DFT results

RbAl(HPO3)2 (P-3m1) | r2SCAN | electronic dielectric constant used for the polaron calculation: 2.35
PON (I-4m2) | r2SCAN | electronic dielectric constant used for the polaron calculation: 2.87 | static relative permittivity ε_s entering the polaron model: 5.7 | ⟨ħω_LO⟩: 117 meV